Calculated properties

* AgCu2SiSe4 in I-42m: DFT-r2SCAN states at the Fermi level per eV per atom of its element (Ag 4d) 0.45, states at the Fermi level per eV per atom of its element (Cu 3d) 1.04, states at the Fermi level per eV per atom of its element (Si 3p) 0.056, states at the Fermi level per eV per atom of its element (Se 4p) 1.02